## BAsO₃Se (P2₁)
r²SCAN+rVV10 results
density: 3.96 g/cc
energy relative to competing phases: 47 meV/atom
cohesion energy: 5.01 eV per atom

## trigonal Te (P3121)
r²SCAN+rVV10 results
density: 6.19 g/cc
energy relative to competing phases: -2 meV/atom
cohesion energy: 2.51 eV per atom
observed: density = 6.24 g/cm³ (hexagonal (trigonal symmetry), 298 K), cohesive energy = 46 kcal/mol, or 1.99 eV per atom (298 K)

## ScCr₂As₂ (P-3m1)
r²SCAN+rVV10 results
density: 5.74 g/cc
energy relative to competing phases: 55 meV/atom
cohesion energy: 4.32 eV per atom
DOS at the Fermi level: 0.16 per eV per atom

## MnFe₆Ga₆ (Immm)
DFT-r2SCAN results
density: 7.52 g/cc
cohesion energy: 3.86 eV per atom
DOS at the Fermi level: 0.327 per eV per atom

## SrMn₃HfN₅ (R3m)
DFT-r2SCAN results
density: 6.71 g/cc
energy relative to competing phases: 158 meV/atom
cohesion energy: 5.02 eV per atom
DOS at the Fermi level: 0.47 per eV per atom

## chalcopyrite zinc tin diphosphide
DFT-r2SCAN results
density: 4.52 g/cc
energy relative to competing phases: -26 meV/atom
cohesion energy: 3.15 eV per atom
observed: density = 4.52 g/cm³ (chalcopyrite, 298 K, X-ray)

## Ti₃N₂ (R-3c)
DFT-r2SCAN results
density: 5.12 g/cc
energy relative to competing phases: 55 meV/atom
cohesion energy: 6.35 eV per atom
DOS at the Fermi level: 0.39 per eV per atom

## CaF2-type cobalt disilicide
DFT-PBEsol results
density: 5.10 g/cc
energy relative to competing phases: -93 meV/atom
DOS at the Fermi level: 0.33 per eV per atom
observed: density = 4.954 g/cm³ (cubic)

## Hf₂SnO₆ (P2₁/c)
r²SCAN+rVV10 results
density: 9.10 g/cc
energy relative to competing phases: 36 meV/atom
cohesion energy: 6.96 eV per atom

## ZrTaN₃ (C222₁)
DFT-r2SCAN results
density: 9.28 g/cc
energy relative to competing phases: -5 meV/atom
cohesion energy: 7.13 eV per atom
DOS at the Fermi level: 0.01 per eV per atom

## HfSbPS₆ (P-1)
r²SCAN+rVV10 results
density: 4.03 g/cc
energy relative to competing phases: 60 meV/atom
cohesion energy: 4.25 eV per atom

## ZrB3 (C2/m)
DFT-r2SCAN results
density: 5.46 g/cc
cohesion energy: 6.75 eV per atom
DOS at the Fermi level: 0.119 per eV per atom

## Ni₃TiTe₅ (P-1)
r²SCAN+rVV10 results
density: 7.00 g/cc
energy relative to competing phases: 35 meV/atom
cohesion energy: 3.97 eV per atom
DOS at the Fermi level: 0.63 per eV per atom

## Sr2LaScO5 (Ccce), no spin
DFT-r2SCAN results
density: 4.98 g/cc
cohesion energy: 6.19 eV per atom

## K₃NaAg₄(NO₃)₄F₄ (Pm)
DFT-r2SCAN results
density: 3.65 g/cc
cohesion energy: 3.61 eV per atom

## Ba₃WInP₄ (P2₁/c)
DFT-r2SCAN results
density: 5.11 g/cc
energy relative to competing phases: 66 meV/atom
cohesion energy: 4.26 eV per atom
DOS at the Fermi level: 0.08 per eV per atom

## Ru3B (R-3c)
DFT-r2SCAN results
density: 10.64 g/cc
cohesion energy: 6.12 eV per atom
DOS at the Fermi level: 1.235 per eV per atom

## ScTiO₃ (R-3)
DFT-r2SCAN results
density: 4.22 g/cc
energy relative to competing phases: 57 meV/atom
cohesion energy: 6.90 eV per atom

## RaLa2Y2Sc2HfO12 (P1)
DFT-r2SCAN results
density: 6.78 g/cc
cohesion energy: 7.01 eV per atom

## Ta2ReOs3Al2 (Pn-3m)
DFT-r2SCAN results
density: 16.31 g/cc
energy relative to competing phases: 49 meV/atom
cohesion energy: 7.43 eV per atom
DOS at the Fermi level: 0.49 per eV per atom

## In₂CrTe₆ (C2/m)
r²SCAN+rVV10 results
density: 5.87 g/cc
energy relative to competing phases: 131 meV/atom
cohesion energy: 2.91 eV per atom
DOS at the Fermi level: 0.18 per eV per atom

## KAlBi (P2₁/m)
DFT-r2SCAN results
density: 4.46 g/cc
energy relative to competing phases: 61 meV/atom
cohesion energy: 2.54 eV per atom
DOS at the Fermi level: 0.02 per eV per atom

## Sr₂Bi₂O₇ (Imma)
DFT-r2SCAN results
density: 7.02 g/cc
energy relative to competing phases: -57 meV/atom
cohesion energy: 4.40 eV per atom

## Mg2InRuO6 (R3)
DFT-r2SCAN results
density: 5.45 g/cc
cohesion energy: 4.93 eV per atom

## Nb₃N₄ (C2/m), spin-unpolarized
DFT-r2SCAN results
density: 7.26 g/cc
cohesion energy: 6.65 eV per atom
DOS at the Fermi level: 0.123 per eV per atom

## BaTi5Al3 (P21/m)
DFT-r2SCAN results
density: 3.90 g/cc
energy relative to competing phases: 157 meV/atom
cohesion energy: 4.20 eV per atom
DOS at the Fermi level: 0.70 per eV per atom

## triberyllium dinitride (Cmc2₁)
DFT-r2SCAN results
density: 1.75 g/cc
energy relative to competing phases: 219 meV/atom
cohesion energy: 5.19 eV per atom
observed: Be3N2 (α, Ia-3): density = 2.709 g/cm³ (pycnometric)

## CrRu₄Ga₃ (I4/mmm)
DFT-r2SCAN results
density: 10.27 g/cc
energy relative to competing phases: 2 meV/atom
cohesion energy: 4.92 eV per atom
DOS at the Fermi level: 0.82 per eV per atom

## La₂NbO₅ (P4/m)
DFT-r2SCAN results
density: 6.01 g/cc
energy relative to competing phases: 51 meV/atom
cohesion energy: 6.98 eV per atom
DOS at the Fermi level: 0.07 per eV per atom

## Y₂ZrGeSe₆ (P2₁/c), spin-unpolarized
r²SCAN+rVV10 results
density: 5.86 g/cc
cohesion energy: 5.04 eV per atom

## ZrVO₃ (R-3)
r²SCAN+U results
density: 5.28 g/cc
energy relative to competing phases: 65 meV/atom

## YAl₃N₄ (Cm)
DFT-r2SCAN results
density: 3.84 g/cc
energy relative to competing phases: 276 meV/atom
cohesion energy: 5.69 eV per atom